When Tb<sub>2</sub>Ni<sub>3</sub>B<sub>6</sub> (Cmmm) is calculated with r²SCAN, the compression modulus is 197 GPa.